Computed values

pristine Cu(111) against hydroxylated m-ZrO2(-111) carrying 4.5 μ-OH per nm², initial uptake of HfCl4 after the inhibitor (dimethylamino)trimethylsilane (100 Pa; a full layer wherever it stays), precursor at 10 Pa | transition-state theory on optB88-vdW//r2SCAN+rVV10 (no better than guessing on published processes) (remark: r2SCAN+rVV10 missed its lab check on sticking probabilities; first steps on ideal surfaces, not a film's selectivity; the limits are for a further step that takes 1 s or no time; this approach missed its lab check on selectivity) | log10 uptake-rate ratio, Cu(111) over ZrO2, at 150 °C (lower bound): 3.4 | upper bound on log10 of the uptake-rate ratio, Cu(111) to ZrO2, at 150 °C: 11.4